Simulation summary

At the r2SCAN+rVV10 level, Bi(0001) in contact with HfC(001) shows a work of separation of 0.65 J/m², a work of adhesion (at most twice the metal's surface energy) of 0.62 J/m², a contact angle of 0 degrees and a spacing of 2.81 Å.
According to r2SCAN+rVV10, I4/mmm Ba2ZrO4(001) on Pnnm FeSe2(101) has a work of separation of 0.50 J/m², a shortest distance across of 3.31 Å and an interface dipole of -1.26 eV.
According to r2SCAN+rVV10, Ni<sub>3</sub>Sn<sub>4</sub>(001) grown on YP(100) has a work of separation of 1.28 J/m², a shortest distance across of 2.27 Å and a contact potential of 0.41 eV.
According to r2SCAN+rVV10, Ti<sub>3</sub>Ge(100) grown on NaH(100) (remark: this method failed a lab check: work of separation) has a work of separation of 1.17 J/m².
At the r2SCAN+rVV10 level, Fm-3m Co2MnSi(111) on Pm-3n V3Sb(111) shows a work of separation of 5.83 J/m², a shortest distance across of 2.39 Å and a contact potential of 0.11 eV.
According to r2SCAN+rVV10, P63/mmc VP(10-10) on R-3 Mo3Te4(10-11) has a work of separation of 1.00 J/m², a shortest distance across of 2.45 Å and a contact potential of -0.21 eV.
At the r2SCAN+rVV10 level, P63/mmc Mo2GaC(0001) on P-3m1 CaMg2Sb2(0001) (remark: this method failed a lab check: work of separation) shows a work of separation of 2.30 J/m².
At the r2SCAN+rVV10 level, I-42d AgGaS2(101) on P213 ZrOS(100) shows a work of separation of 1.37 J/m², a shortest distance across of 2.32 Å and an interface dipole of 1.09 eV.
At the r2SCAN+rVV10 level, Bi(0001) in contact with Co-terminated CoSi(111) shows a work of separation of 1.03 J/m², a contact angle of 0 degrees and a spacing of 1.64 Å.
At the r2SCAN+rVV10 level, Ca<sub>5</sub>P<sub>3</sub>O<sub>12</sub>F(10-11) grown on tetragonal PbTiO<sub>3</sub>(100) shows a work of separation of 1.10 J/m², a shortest distance across of 1.98 Å and an interface dipole of -0.15 eV.
At the r2SCAN+rVV10 level, ZrRu(100) grown on AuSn<sub>4</sub>(010) shows a work of separation of 3.01 J/m², a shortest distance across of 2.73 Å and a contact potential of -0.27 eV.
At the r2SCAN+rVV10 level, Pb<sub>2</sub>ZrTiO<sub>6</sub>(110) [perovskite (100)] grown on tetragonal PbTiO<sub>3</sub>(100) shows a work of separation of 2.31 J/m², a shortest distance across of 2.01 Å and an interface dipole of -0.17 eV.
At the r2SCAN+rVV10 level, Cd(0001) in contact with β-silicon nitride-type Si<sub>3</sub>N<sub>4</sub>(10−10) (remark: this method failed its lab check) shows a work of separation of 1.39 J/m², a work of adhesion (at most twice the metal's surface energy) of 0.92 J/m² and a contact angle of 0 degrees.
At the r2SCAN+rVV10 level, Ta<sub>2</sub>N(10-10) grown on AgYTe<sub>2</sub>(001) (remark: this method failed a lab check: work of separation) shows a work of separation of 2.03 J/m².
At the r2SCAN+rVV10 level, YCuO<sub>2</sub>(11-20) grown on rhombohedral MoS<sub>2</sub>(0001) shows a work of separation of 0.50 J/m², a shortest distance across of 2.78 Å and an interface dipole of -0.62 eV.
According to r2SCAN+rVV10, double-layer SnPO<sub>3</sub>F has a work of separation of 0.314 J/m², a shear stiffness of 43.8 GPa/nm and a gap between the layers' outermost nuclei of 1.763 Å.